First-principles data

With BEEF-vdW, we obtain for the neutral V$_{\mathrm{O}}$ defect (site 4 of 8) in rhombohedral MgO$_8$Zn$_7$ [R3m] (48-atom cell, from the pure elements) (remark: doubtful: it includes the strain energy of another functional's geometry) a formation energy of 3.47 eV.
With r2SCAN+SOC, we obtain for the Cd$_{\mathrm{Cu}}$ defect in infinite-layer CaCuO$_2$ (1 in 8) an electronic DOS in a window of about ±0.4 eV centered on the Fermi energy of 0.157 states/eV per atom.
With PET-OMat-S (machine-learned potential), we obtain for Ba6IrPt [R-3] a single-crystal elastic constant C44 of 9.57 GPa, a polycrystalline Poisson's ratio ν (Hill average) of 0.284, a polycrystalline longitudinal sound velocity of 2.420 km s⁻¹, a speed of sound (shear waves, polycrystal) of 1.329 km s⁻¹ and a Debye temperature Θ$_D$ from the average sound velocity of 120.4 K.
Calculations on Y2AgSn [P4/mmm] with rMS-RPBEl yield an electronic DOS in a window of about ±0.4 eV centered on the Fermi energy of 0.758 states/eV per atom.
With PBEsol, we obtain for hexagonal AgAu$_2$Mg$_3$Y$_3$ [P-62m] a heat of formation of -0.58 eV per atom.
Calculations on trigonal Al$_3$CuPd$_2$ [P-3m1] with PBEsol (remark: without LO-TO splitting) yield a maximum zone-center phonon frequency (no LO-TO splitting) of 296 cm^-1.
Calculations on the (010) surface of MnPt5Ni6 [Cmmm] (5.6 Å film) with PET-OMat-S (machine-learned potential) yield a surface energy of 2.04 J m-2.
With PBEsol, we obtain for NbTa8 [I4/mmm] an average volume per atom of 17.7 A^3/atom.